Calculations on the (331) surface plane of MgHfIr₂ (Fm3̄m) with DFT-r2SCAN yield a surface energy of 2.50 J/m^2. Calculations on the (202̄1) surface plane of Ca₃Fe₃SbSi₂O₁₄ (P321) with r²SCAN+U+rVV10 (remark: may be polar) yield a surface energy of 1.36 J/m^2. With DFT-r2SCAN, we obtain for the (510) surface plane of TiW₄ (C2/m) a surface energy of 3.19 J/m^2. Calculations on the (100) surface plane of CdSc₂S₄ (Fd3̄m) with DFT-r2SCAN yield a surface energy of 0.69 J/m^2. With r²SCAN+rVV10, we obtain for the (100) surface plane of BaSn₃S₄ (P2₁/c) a surface energy of 0.29 J/m^2. With DFT-r2SCAN, we obtain for the (101) surface of TaMn3Pd12 (I4/mmm) a surface energy of 1.60 J/m^2. Calculations on the (301) surface plane of orthorhombic TbMnO₃ with DFT-r2SCAN (remark: may be polar) yield a surface energy of 1.34 J/m^2. Calculations on the (110) surface of NaY(SeO3)2 (Pna21) with DFT-r2SCAN yield a surface energy of 0.34 J/m^2. With DFT-r2SCAN, we obtain for the (10-11) surface of Ta7Fe6 (R-3m) a surface energy of 2.91 J/m^2. With DFT-r2SCAN, we obtain for the (011) surface plane of NaGeTe₂ (P1̄) a surface energy of 0.20 J/m^2. Calculations on the (10-1) surface of Mg3NiSi3 (C2/m) (no spin) with DFT-r2SCAN yield a surface energy of 1.03 J/m^2. Calculations on the (423̄) surface plane of Cr₅S₈ (C2/m) with DFT-r2SCAN yield a surface energy of 0.66 J/m^2.